Simulation summary

crystal	system	method	remark	¹H isotropic hyperfine coupling constant [MHz]	smallest-magnitude principal value of the ¹H hyperfine tensor [MHz]	principal value of A(¹H) with the second-largest magnitude [MHz]	strongest principal hyperfine coupling to the hydrogen-1 nucleus [MHz]
low-density amorphous InGaZnO4 (5.53 g/cm³)	H atom (neighbours Ga at 1.65 Å (which has 3 O), Zn at 1.75 Å (3 O); nearest O at 2.69 and 2.75 Å; H at 2.27 Å) at an O vacancy holding two H (charge +1; as two H on metals; the missing O was bonded to 2 In, 1 Ga and 1 Zn; nearest metals Ga at 1.7 Å, Zn at 2.0 Å, In at 2.6 Å, In at 2.9 Å and Ga at 3.1 Å)	DFT (r2SCAN)	a learned potential made the glass; the structure isn't a minimum in HSE06; this form is never the stable one in HSE06	40.2	35.6	36.7	48.2